First-principles data

Zr2AlC MAX phase (P63/mmc); r²SCAN; ΔH_f -0.74 eV/atom
Y11Ag4In9 (Cmmm), (130) surface; r²SCAN; specific surface energy 1.13 J m⁻²
SnTaO3 (C2); r²SCAN; ρ_calc 6.91 g/cm3; E_compound − E_competing phases 108 meV per atom; cohesive energy per atom 6.31 eV/atom
SmCuSb2 (P4/nmm), (101) surface; r²SCAN; vacuum work function 4.46 eV
CsErZnTe3 (Cmcm); r²SCAN; lattice thermal conductivity along the a axis at room temperature from the Boltzmann transport equation with r2SCAN 1.54 W/m-K; lattice thermal conductivity along the b axis at room temperature (BTE, r2SCAN) 0.36 W/m-K; c-axis κ_lat at room temperature from first-principles Boltzmann transport (r²SCAN) 0.87 W/m-K; thermal-conductivity-weighted median phonon mean free path at room temperature from r2SCAN BTE calculations 12.6 nm; direction-averaged phonon thermal conductivity of the isotopically pure crystal at room temperature from the Boltzmann transport equation with r2SCAN 0.93 W/m-K; four-phonon scattering fraction for heat-carrying modes at room temperature from the Boltzmann transport equation with r2SCAN 14.3 %
Ag3Hg2In3Te8 (P-4), temperature: 300; HSE06; phonon thermal conductivity along c at room temperature from Boltzmann transport calculations with the HSE06 hybrid functional 1.27 W/m-K
Cu2S (P43212), temperature: 900, bands: hse06, carriers: electrons, doping: 19; strained cells' stresses (r2SCAN); longitudinal modulus used as AMSET input 146 GPa
Ag4Bi2O5 (Pnna); AMSET (on r2SCAN's bands); μ_n (photodiode) 6.1 cm2/V·s; hole mobility in the photodiode 2.6 cm2/V·s
SiS2 (P21/c); r²SCAN; r2SCAN λ_ep at 0.05 e⁻/atom doping 1.02; logarithmic moment ω_log of the r2SCAN Eliashberg spectral function at a doping level of 0.05 e⁻/atom 16.1 meV; T_c (anisotropic, r2SCAN, 0.05 e⁻/atom doping) 13.8 K; r2SCAN superconducting T_c for n-type doping of 0.05 electrons/atom 13.3 K
Fe5Al6 (Immm); r2SCAN+rVV10; ρ_calc 5.05 g/cm3; E_compound − E_competing phases 48 meV per atom; cohesive energy per atom 4.47 eV/atom; DOS at E_F 0.40 per eV per atom
Li5AsSe4Br2 (Amm2); r2SCAN+rVV10; theoretical band-gap energy 1.47 eV
baddeleyite-type NbON (P21/c); r2SCANh (remark: without LO-TO splitting); highest phonon wavenumber at q = 0 (without LO–TO splitting) 826 cm-1
TiMoC2 (P63/mmc); r²SCAN; B_0 317 GPa
Ho2O2S (P-3m1); r2SCAN+rVV10; volume 15.9 Å³/atom
Sr3Al2O6 (I4/mmm), gap: HSE06, wavelength: 589, thickness: 500; r²SCAN; theoretical Kane energy at the minimum direct band gap 0.00 eV
In3AsSe6 (P-1); HSE06 with spin-orbit coupling where it matters, at 300 K; conduction-band DOS effective mass from HSE06 0.47 m₀
CaNiIn2 (Cmcm); r²SCAN; signed spin polarisation of the current (majority +, minority −) 0.00 %; smallest principal plasma frequency 3.71 eV; maximum directional plasma frequency ω_p,max 5.24 eV; resistivity–mean free path product 15.0 10⁻¹⁶ Ω m²; resistivity times electron mean free path along the axis where the product is smallest 12.0 10⁻¹⁶ Ω m²; highest ρλ among the transport axes 21.4 10⁻¹⁶ Ω m²
Mn3Cu5 (Cmmm), (100)-oriented surface; r²SCAN; specific surface energy 1.85 J m⁻²
InGaTeO6 (P321), temperature: 300; HSE06; phonon thermal conductivity along c at room temperature from Boltzmann transport calculations with the HSE06 hybrid functional 8.93 W/m-K
Mg3GeN3 (R-3), (0001)-oriented surface; r²SCAN; specific surface energy 1.19 J m⁻²
Sc2CS (R-3m); r²SCAN; B_0 132 GPa
Ca4CrN4 (Pnma); r²SCAN; volume 16.5 Å³/atom
Ni2TiO4 (Fd-3m); r2SCAN+DMFT at 600 K with no U on the anions, paramagnetic, at long wavelengths; static electronic refractive index (DFT+DMFT) 2.111
SnSe2 (Pa-3), (111)-oriented surface; r²SCAN; specific surface energy 0.14 J m⁻²